We ran optB88-vdW//rev-vdW-DF2 on the reaction Mo(CH3NCH2)(N(CH3)2)3* → Mo(N(CH3)2)3* + CH3NCH2* on Mo(110) (remark: the same calculation in rev-vdW-DF2 missed its lab check) and found that its forward barrier E$_{a}$,fwd, referenced to the adsorbed reactant is 0.37 eV.
When C2H4 adsorbed on Si-terminated IrSi(011) (axes b < a < c) is calculated with RPBE//rev-vdW-DF2 (remark: the same calculation in rev-vdW-DF2 missed its lab check on binding energies), the Gibbs free energy change on adsorption (harmonic) at 200 °C and 10 Pa is 0.80 eV, the Gibbs free energy change on adsorption (harmonic) at 300 °C and 10 Pa is 1.06 eV and the Gibbs free energy change on adsorption (harmonic) at 400 °C and 10 Pa is 1.31 eV.
We ran PBEsol ΔSCF on r²SCAN+rVV10 geometries on an O atom (bonded to C and Hf; one of 2 alike) of intact adsorbed Hf(OMe)4 on Ru(0001), with a quarter layer of O in hcp hollows (2×2) (coverage 0.99 per nm²) (remark: its lab check passed, but had no case like this) and found that its O 1s binding energy (referenced to the Fermi level, calibrated to one measured line) is 531.16 eV.
We ran transition-state theory on rev-vdW-DF2//r²SCAN+rVV10 on MoOCl4 adsorbed on a full inhibitor layer of trimethoxy(propyl)silane (bound by Si(nPr)(OMe)3 + H* → SiC5H13O2* + CH4O; 2.8 per nm²) on a-SiO$_{2}$ with an OH site density of 4.1 sites/nm² (10 Pa gas pressure, 1.45 nm² cell) (remark: not checked against measurements; one patch of a glass that a learned potential made; the slab has a lower form; with estimated vibrations) and found that its log10(θ) at adsorption-desorption equilibrium for the intact molecule, 400 °C, reactions ignored is -10.0.
When a Zn atom (bonded to 4 O; 2.94 Å from the defect) at an O vacancy holding one H (charge +1; as H on metal; the missing O was bonded to 2 In and 2 Zn; nearest metals Zn at 1.9 Å, In at 2.1 Å, In at 2.3 Å, Zn at 2.9 Å and Zn at 3.5 Å) in amorphous In-Zn-O with In:Zn = 1:2 is calculated with r2SCAN (remark: not checked against measurements; a learned potential made the glass; without the cell's charged background, about 0.2 eV higher per unit of positive charge; with the core hole its sign may differ), the Zn 1s binding energy shift in the initial-state approximation, relative to the Zn mean in the pristine film is 0.12 eV and the initial-state Zn 1s core-level binding energy shift relative to the same atom in the defect-free structure is -0.05 eV.
We ran a collision-limit estimate on CCSD(T)//PBE0-D3(BJ) with Lindemann falloff on the gas-phase reaction Ru(acac)2(CO)2 → Ru(acac)(CO)2 + acac (acac: acetylacetonate) (remark: not checked against measurements) and found that its log10 of the upper limit to the rate constant in s⁻¹ at 300 °C in 100 Pa of N$_{2}$ is -7.4.
We ran RPBE on the bcc Mo(110) / Zr-terminated CrB-type ZrSi(010) junction (bottom layer first, 12 lower to 6 upper surface cells, strain at most 1.7%, close-packed rows parallel) (remark: the same calculation in r2SCAN missed its lab check; an idealized interface) and found that its W$_{ad}$ (ZrSi on Mo) is 2.83 J m⁻².
When the gas-phase reaction ZrCl3(NiPr2) → ZrCl3 + NiPr2 is calculated with a collision-limit estimate on ωB97M-V//PBE0-D3(BJ) (remark: not checked against measurements), the maximum possible log10 k∞ at 200 °C, k∞ in s⁻¹ is -22.0, the maximum possible log10 k∞ at 300 °C, k∞ in s⁻¹ is -14.7 and the maximum possible log10 k∞ at 400 °C, k∞ in s⁻¹ is -9.5.
When the reaction WOI2* → WI2* + O* on Si-terminated tetragonal WSi2(112) is calculated with r²SCAN+rVV10//rev-vdW-DF2 (remark: this method puts whole depositions too far uphill; the surface itself rearranges), the reaction energy at infinite separation of the adsorbed species is -0.68 eV.
We ran PBEsol ΔSCF on r²SCAN+rVV10 geometries on a Cl atom (bonded to Zr, and to Al of the surface; Cl-Zr 2.62 Å, Cl-surface Al 2.27 Å; one of 2 alike) of intact adsorbed ZrCl4 on bare α-Al$_{2}$O$_{3}$ (0001) substrate (surface concentration Γ = 0.73 nm⁻²) (remark: not checked against measurements) and found that its Cl 2p3/2 core-electron binding energy shift (ΔCEBE) relative to Cl bound to Zr in an isolated ZrCl$_{4}$ molecule is -1.42 eV.
When SiF$_{3}$-N(SiH$_{3}$)$_{2}$ (silicon nitride cluster model) + H$_{2}$SO$_{4}$ in water at the first intermediate of Si-N cleavage (3 further explicit waters, etchant at 1 mol/L, its parts already together, associative path; at this point: adduct) is calculated with ωB97M-V/SMD//B3LYP-D4, the Wiberg bond order between the central Si and the leaving N is 0.76, the intrinsic atomic orbital (IAO) charge on the Si center is 1.98 e, the partial charge on the leaving nitrogen from intrinsic atomic orbital analysis is -1.34 e and the Wiberg bond index of the newly formed Si–O bond is 0.54.
We ran PBEsol on wurtzite AlN doped with B (25% of all cation sites), with the dopants restricted to alternating c-planes (single-domain configuration, supercell of Al$_{36}$B$_{12}$N$_{48}$, σ$_{ij}$ = 0 for all components) (remark: not checked against measurements) and found that its elastic stiffness C$_{11}$ is 372 GPa, its elastic stiffness C$_{12}$ is 130 GPa, its elastic stiffness C$_{13}$ is 120 GPa, its elastic stiffness C$_{33}$ is 403 GPa and its elastic stiffness C$_{44}$ is 120 GPa.